DFT results

* cubic Co₄IrHf [F4̄3m, #216]: DFT-PBEsol single-crystal elastic constant C44 105.8 GPa, largest on-site spin moment 1.484 Bohr magnetons, Poisson's ratio (Voigt–Reuss–Hill average) 0.319, vL (polycrystal) 5.271 km/s, polycrystalline shear wave velocity 2.717 km/s, θD from elastic constants 391.7 K
* hexagonal ScYCO [P6₃mc, #186]: DFT-PBEsol volume 15.0 Å³ per atom
* tetragonal SnAlAgS₄ [I4̄, #82], ε_biax = +1.6% in the (001) plane, all other strains zero: DFT (r2SCAN) strain energy per atom 2.698 meV per atom, ⟨σ∥⟩ (tension positive) 1.081 GPa
* trigonal Sn₃Ge₈Si [P3m1, #156]: AM05 calculated Eg 0.00 eV